Calculated properties

formula  space group  case  method  remark  result
CdHgZnS3  No. 156  (0001)-plane biaxial strain: +2%  PBE+D3(BJ)  -  calculated minimum direct band gap 0.569 eV
Ba2SrHf3O9  No. 123  -  MACE-MPA-0 (machine-learned potential)  without LO-TO splitting  top zone-centre optical mode 785 cm-1
NbSiCSn  No. 156  -  PET-MAD-S 1.6 (machine-learned potential)  -  V/N 17.5 Å^3/atom
MgSc2HfO6  No. 164  at the lattice parameters of MgAl2HfO6  r²SCAN  -  hole effective mass (harmonic mean over directions) 3.947 m0